Simulation summary

CCHCCCHCHCC adsorbed on Rh(100) | RPBE//rev-vdW-DF2 (remark: the same calculation in rev-vdW-DF2 missed its lab check) | energy of formation from CH4(g) and H2(g): 10.86 eV
oxygen vacancy near the interface of silicon (001) with Al2O3, 1.0 Å into the amorphous Al2O3 from interface 2, the lower (001) face of Si against Al2O3, at a site bonded to 2 Al + 1 Si, Fermi level at the VBM of Si, against O2 molecules | HSE06 (remark: one site in one model; a nearby site is lower; a lower state of another sort isn't counted; not checked against measurements) | defect formation energy in charge state 0: 4.50 eV
atomic O adsorbed on Si-terminated TaSi2(10-12) precovered with 11.8 O per nm², 1.53 nm² cell | RPBE//rev-vdW-DF2 (remark: the same calculation in rev-vdW-DF2 missed its lab check on clean surfaces; the surface itself rearranges; the layer rearranges into a lower form than its reference; the layer has a lower arrangement that the search missed) | energy of formation from H2O(g) and H2(g): -1.54 eV | change in adsorption energy relative to the clean surface (positive = weaker binding): -0.52 eV
SiFI(ads) on the mixed Mo–Si termination of tetragonal MoSi2(110) | rev-vdW-DF2 (remark: this method missed its lab check; some starts fell apart, so it may be short-lived) | formation energy w.r.t. HF(g) + SiH4(g) + HI(g) + H2(g): -3.23 eV
carbon adatom on nitrogen-precovered iridium (111) (3.9 × 10¹⁴ N atoms/cm²), 1.03 nm² cell | r2SCAN+rVV10//rev-vdW-DF2 (remark: the same calculation in rev-vdW-DF2 missed its lab check on clean surfaces) | energy of formation from CH4(g) and H2(g): 2.10 eV | change in adsorption energy relative to the clean surface (positive = weaker binding): 0.70 eV
iridium monosilicide in Pnma, neutral Si vacancy (VSi), rich limits set by the pure elements or spontaneous vacancies, ignoring other compounds | PBEsol on r2SCAN geometries (remark: not checked against measurements) | formation energy under Ir-rich conditions: 2.17 eV | formation energy under Si-rich conditions: 3.62 eV
V_Si near the interface of Al2O3 on the 4H polytype of SiC, (0001) face, 1.4 Å into the 4H-SiC from interface 2, the C face, (000-1), of 4H-SiC against Al2O3, at a site bonded to 4 C, Fermi level at the VBM of 4H-SiC, against Si | HSE06 (remark: one site in one model; the defect moves or rebonds away from this site; includes a wider rearrangement of the stack; not converged with the cell's size; not checked against measurements) | defect formation energy in charge state +2: -1.82 eV
N(CH3)2 adsorbed on Al/Co-terminated CoAl(110) precovered with 14.3 Al per nm², 0.91 nm² cell | optB88-vdW//rev-vdW-DF2 (remark: the same calculation in rev-vdW-DF2 missed its lab check on clean surfaces) | ΔE_f (vs. CH4(g), NH3(g), H2(g)): 0.27 eV | change in adsorption energy relative to the clean surface (positive = weaker binding): -0.89 eV
NiCl adsorbed on Ni-terminated δ-Ni2Si(100) (axes b < a < c) precovered with 5.7 Cl per nm², 1.05 nm² cell | RPBE//rev-vdW-DF2 (remark: the same calculation in rev-vdW-DF2 missed its lab check on clean surfaces; an adsorbed state may be short-lived) | formation energy w.r.t. Ni(s) + HCl(g) + H2(g): -0.56 eV | change in adsorption energy relative to the clean surface (positive = weaker binding): 0.46 eV
interstitial O atom close to the interface between SiO2 and 4H-SiC(11-20), 0.8 Å into the amorphous SiO2 from interface 1, bonded to 2 Si at charge +1, bonded to 2 Si at charge -2, Fermi level at the VBM of 4H-SiC, against O2 molecules | HSE06 (remark: one site in one model; the defect moves or rebonds away from this site; a charge may be bound only by the small cell; not checked against measurements) | defect formation energy in charge state +1: 0.51 eV
CH3CHOH/Mo(110) with 1.7 preadsorbed C6H5C2H5 per nm², 1.75 nm² cell, PhEt: ethylbenzene | optB88-vdW//rev-vdW-DF2 (remark: the same calculation in rev-vdW-DF2 missed its lab check on clean surfaces; the search may have missed a lower arrangement of the layer) | ΔE_f (vs. CH4(g), H2O(g), H2(g)): 1.17 eV
an Al vacancy near the interface of Si3N4 on the polar faces of Al0.25Ga0.75N, 3.9 Å into the Al0.25Ga0.75N from interface 2, the N face, (000-1), of Al0.25Ga0.75N against Si3N4, at a site bonded to 4 N, Fermi level at the VBM of Al0.25Ga0.75N, against fcc Al | HISS (remark: one site in one model; a hybrid's energy for a metal is a doubtful reference; not checked against measurements) | defect formation energy in charge state +1: 8.17 eV | defect formation energy in charge state 0: 9.59 eV | defect formation energy in charge state -1: 11.61 eV
single Cu atom adsorbed on θ-CuAl2(001) (Al termination) bearing 6.8 preadsorbed I per nm², 1.46 nm² cell | RPBE//rev-vdW-DF2 (remark: the same calculation in rev-vdW-DF2 missed its lab check on clean surfaces; the surface itself rearranges; an adsorbed atom has sunk below the surface; an adsorbed state may be short-lived) | formation energy relative to Cu(s): -0.27 eV | change in adsorption energy relative to the clean surface (positive = weaker binding): -0.59 eV
AlCl2 adsorbed on the Al/Ru-terminated RuAl(110) surface | optB88-vdW//rev-vdW-DF2 (remark: the same calculation in rev-vdW-DF2 missed its lab check) | formation energy w.r.t. Al(s) + HCl(g) + H2(g): -4.06 eV
cyclo[C(CHCH)CHCHCHCH] adsorbed on Ni/Si-terminated NiSi(010) (axes b < a < c) | optB88-vdW//rev-vdW-DF2 (remark: the same calculation in rev-vdW-DF2 missed its lab check) | energy of formation from CH4(g) and H2(g): 6.69 eV
oxygen at an interstitial site near the junction of monoclinic-phase HfO2(001) and amorphous SiO2, 2.3 Å into the monoclinic HfO2 from interface 2, bonded to 3 Hf at charge 0, bonded to 3 Hf at charge -2, Fermi level at the VBM of monoclinic HfO2, against O2 molecules | HISS (remark: one site in one model; the defect moves or rebonds away from this site; not checked against measurements) | defect formation energy in charge state 0: 1.02 eV | defect formation energy in charge state -1: 3.93 eV
CH2N adsorbed on Ru/Si-terminated CsCl-type RuSi(110) precovered with 14.4 Si per nm², 0.97 nm² cell | RPBE//rev-vdW-DF2 (remark: the same calculation in rev-vdW-DF2 missed its lab check on clean surfaces) | ΔE_f (vs. CH4(g), NH3(g), H2(g)): 1.46 eV | change in adsorption energy relative to the clean surface (positive = weaker binding): -0.50 eV
N on Si's site near the interface of SiO2 on Si(001), 1.5 Å into the Si from interface 2, at a site bonded to 2 O + 2 Si, Fermi level at the VBM of Si, against N2 molecules and Si | HSE06 (remark: one site in one model; a nearby site is lower; a lower state of another sort isn't counted; includes a wider rearrangement of the stack; its rebonding leaves an atom further out short of a bond; not checked against measurements) | defect formation energy in charge state -1: 2.68 eV
SiH3 adsorbed on Si-terminated CoSi2(111) precovered with 2.7 Me-amd per nm², 1.49 nm² cell, Me-amd: N,N'-dimethylacetamidinate | RPBE//rev-vdW-DF2 (remark: the same calculation in rev-vdW-DF2 missed its lab check on clean surfaces; the layer has a lower arrangement that the search missed) | energy of formation from SiH4(g) and H2(g): -0.42 eV
O vacancy near the interface in Hf0.5Zr0.5O2/SiO2/Si(001), 2.6 Å into the amorphous SiO2 from interface 4, the lower (001) face of Si against SiO2, at a site bonded to 2 Si, Fermi level at the VBM of Si, against O2 molecules | r²SCAN (remark: one site in one model; not converged with the cell's size; not checked against measurements) | defect formation energy in charge state +1: 6.90 eV
interstitial O near the interface of amorphous Al2O3 on amorphous In3GaZn2O8, 6.2 Å into the amorphous In3GaZn2O8 from interface 2, bonded to 1 In + 2 O at charge +2, bonded to 2 In + 1 Zn at charge -2, Fermi level at the VBM of amorphous In3GaZn2O8, against O2 molecules | r²SCAN (remark: one site in one model; not converged with the cell's size; not checked against measurements) | defect formation energy in charge state +2: 0.19 eV
interstitial O near the interface of amorphous HfO2 on amorphous Al2O3, 1.7 Å into the amorphous Al2O3 from interface 1, bonded to 2 Al + 1 Hf at charge +2, bonded to 3 Al at charge -2, Fermi level at the VBM of amorphous HfO2, against O2 molecules | r²SCAN (remark: one site in one model; the defect moves or rebonds away from this site; not checked against measurements) | defect formation energy in charge state +2: 0.22 eV
an O vacancy near the interface of orthorhombic Hf0.5Zr0.5O2(100) on amorphous Al2O3, 3.9 Å into the amorphous Al2O3 from interface 2, at a site bonded to 3 Al, Fermi level at the VBM of orthorhombic Hf0.5Zr0.5O2, against O2 molecules | HSE06 (remark: one site in one model; not converged with the cell's size; not checked against measurements) | defect formation energy in charge state 0: 6.40 eV
oxygen interstitial close to the amorphous Al2O3/amorphous InGa3Zn2O8 interface, 6.9 Å into the amorphous InGa3Zn2O8 from interface 2, bonded to 2 O at charge +2, bonded to 1 Ga + 2 In at charge -2, Fermi level at the VBM of amorphous InGa3Zn2O8, against O2 molecules | HSE06 (remark: one site in one model; includes a wider rearrangement of the stack; the defect moves or rebonds away from this site; its depth differs with its charge; not checked against measurements) | defect formation energy in charge state -2: 4.56 eV